Compound, Method, Remark, ΔE_rxn (species adsorbed separately) [eV]
"Al–Cl bond cleavage in adsorbed AlCl on Rh(100), leaving Al* and Cl*", RPBE//rev-vdW-DF2, this method puts whole depositions too far uphill, 0.59